Q: What does r²SCAN give for TaMoRh6 (space group P4/mmm)?
A: The interband imaginary permittivity ε″ at 3 eV is 31 and the interband imaginary permittivity ε″ at 5 eV is 9.0.

Task: estimate the r2SCAN+rVV10 result for orthorhombic BiSc₂Te (space group Pbcm).
Answer: interband imaginary permittivity ε″ at 3 eV 9.4 and interband imaginary permittivity ε″ at 5 eV 10

Task: estimate the r²SCAN result for hexagonal Bi₂Au₉Ca (space group P6₃/mmc).
Answer: interband imaginary permittivity ε″ at 3 eV 15 and interband imaginary permittivity ε″ at 5 eV 5.5

Q: What does r²SCAN give for orthorhombic Ru₃MoV₄ (space group Pmmm)?
A: The interband imaginary permittivity ε″ at 3 eV is 31 and the interband imaginary permittivity ε″ at 5 eV is 13.

Task: estimate the r²SCAN result for tetragonal Zn₂MgCuS₄ (space group I4̄2m).
Answer: interband imaginary permittivity ε″ at 3 eV 0.74 and interband imaginary permittivity ε″ at 5 eV 3.1

Q: What does r²SCAN give for monoclinic PtPd₃Y₄ (space group Pm)?
A: The interband imaginary permittivity ε″ at 3 eV is 9.3 and the interband imaginary permittivity ε″ at 5 eV is 7.1.

Q: What does r²SCAN give for LaHfN2 (space group R-3m)?
A: The interband imaginary permittivity ε″ at 0.5 eV is 0.51, the interband imaginary permittivity ε″ at 0.75 eV is 25, the interband imaginary permittivity ε″ at 1 eV is 14, the interband imaginary permittivity ε″ at 1.25 eV is 6.4, the interband imaginary permittivity ε″ at 1.5 eV is 3.7 and the interband imaginary permittivity ε″ at 2 eV is 1.5.

Task: estimate the r²SCAN result for orthorhombic Sn₂Ga₂Ca₃ (space group Immm).
Answer: interband imaginary permittivity ε″ at 0.5 eV 4.5, interband imaginary permittivity ε″ at 0.75 eV 4.8, interband imaginary permittivity ε″ at 1 eV 11, interband imaginary permittivity ε″ at 1.25 eV 13, interband imaginary permittivity ε″ at 1.5 eV 11 and interband imaginary permittivity ε″ at 2 eV 17

Task: estimate the r²SCAN result for tetragonal TiZr₂Hf (space group I4̄m2).
Answer: interband imaginary permittivity ε″ at 0.5 eV 74, interband imaginary permittivity ε″ at 0.75 eV 45, interband imaginary permittivity ε″ at 1 eV 38, interband imaginary permittivity ε″ at 1.25 eV 32, interband imaginary permittivity ε″ at 1.5 eV 27 and interband imaginary permittivity ε″ at 2 eV 18

Q: What does r²SCAN give for tetragonal Zn₆AgCo (space group P4/mmm)?
A: The interband imaginary permittivity ε″ at 3 eV is 14 and the interband imaginary permittivity ε″ at 5 eV is 4.7.

Q: What does r2SCAN+U give for trigonal V₂NbSrO₈ (space group P3̄m1)?
A: The interband imaginary permittivity ε″ at 0.5 eV is 6.7, the interband imaginary permittivity ε″ at 0.75 eV is 7.2, the interband imaginary permittivity ε″ at 1 eV is 4.6, the interband imaginary permittivity ε″ at 1.25 eV is 1.2, the interband imaginary permittivity ε″ at 1.5 eV is 0.40 and the interband imaginary permittivity ε″ at 2 eV is 0.13.

Task: estimate the r²SCAN result for tetragonal IrRhFeW (space group I4̄m2).
Answer: interband imaginary permittivity ε″ at 3 eV 29 and interband imaginary permittivity ε″ at 5 eV 10

Task: estimate the r²SCAN result for orthorhombic Li₁₃Si₄ (space group Pbam).
Answer: interband imaginary permittivity ε″ at 3 eV 11 and interband imaginary permittivity ε″ at 5 eV 6.5

Q: What does r²SCAN give for orthorhombic Zn₂Ag₅Sc (space group Amm2)?
A: The interband imaginary permittivity ε″ at 3 eV is 12 and the interband imaginary permittivity ε″ at 5 eV is 4.6.

Q: What does r²SCAN give for tetragonal Ga₃CoYGe (space group I4mm)?
A: The interband imaginary permittivity ε″ at 0.5 eV is 53, the interband imaginary permittivity ε″ at 0.75 eV is 45, the interband imaginary permittivity ε″ at 1 eV is 28, the interband imaginary permittivity ε″ at 1.25 eV is 27, the interband imaginary permittivity ε″ at 1.5 eV is 30 and the interband imaginary permittivity ε″ at 2 eV is 28.

Task: estimate the r²SCAN result for tetragonal Fe₄Ti₅Hf (space group P4/mmm).
Answer: interband imaginary permittivity ε″ at 3 eV 30 and interband imaginary permittivity ε″ at 5 eV 10

Task: estimate the r2SCAN+rVV10 result for tetragonal AgBaSb₂ (space group P4/nmm).
Answer: interband imaginary permittivity ε″ at 3 eV 8.8 and interband imaginary permittivity ε″ at 5 eV 8.4

Task: estimate the r²SCAN result for trigonal Cu₂CeKP₂ (space group P3̄m1).
Answer: interband imaginary permittivity ε″ at 0.5 eV 3.4, interband imaginary permittivity ε″ at 0.75 eV 1.0, interband imaginary permittivity ε″ at 1 eV 1.5, interband imaginary permittivity ε″ at 1.25 eV 3.0, interband imaginary permittivity ε″ at 1.5 eV 6.7 and interband imaginary permittivity ε″ at 2 eV 12

Task: estimate the r²SCAN result for VRhIr (space group Cmcm).
Answer: interband imaginary permittivity ε″ at 0.5 eV 94, interband imaginary permittivity ε″ at 0.75 eV 53, interband imaginary permittivity ε″ at 1 eV 47, interband imaginary permittivity ε″ at 1.25 eV 49, interband imaginary permittivity ε″ at 1.5 eV 43 and interband imaginary permittivity ε″ at 2 eV 47

Task: estimate the r²SCAN result for monoclinic Ga₂Pt₄Y₃ (space group C2/m).
Answer: interband imaginary permittivity ε″ at 0.5 eV 75, interband imaginary permittivity ε″ at 0.75 eV 56, interband imaginary permittivity ε″ at 1 eV 40, interband imaginary permittivity ε″ at 1.25 eV 25, interband imaginary permittivity ε″ at 1.5 eV 16 and interband imaginary permittivity ε″ at 2 eV 11

Task: estimate the r²SCAN result for La2NiZn3Ge4 (space group P-4m2).
Answer: interband imaginary permittivity ε″ at 0.5 eV 49, interband imaginary permittivity ε″ at 0.75 eV 38, interband imaginary permittivity ε″ at 1 eV 33, interband imaginary permittivity ε″ at 1.25 eV 31, interband imaginary permittivity ε″ at 1.5 eV 30 and interband imaginary permittivity ε″ at 2 eV 22

Task: estimate the r²SCAN result for orthorhombic Au₂Ag₃Cu₂ (space group Cmmm).
Answer: interband imaginary permittivity ε″ at 3 eV 5.6 and interband imaginary permittivity ε″ at 5 eV 4.3

Task: estimate the r²SCAN result for cubic ZnMgYCa (space group F4̄3m).
Answer: interband imaginary permittivity ε″ at 3 eV 11 and interband imaginary permittivity ε″ at 5 eV 3.2

Task: estimate the r²SCAN result for hexagonal Zn₃AuIrRhZr₃ (space group P6̄).
Answer: interband imaginary permittivity ε″ at 0.5 eV 116, interband imaginary permittivity ε″ at 0.75 eV 60, interband imaginary permittivity ε″ at 1 eV 33, interband imaginary permittivity ε″ at 1.25 eV 20, interband imaginary permittivity ε″ at 1.5 eV 17 and interband imaginary permittivity ε″ at 2 eV 25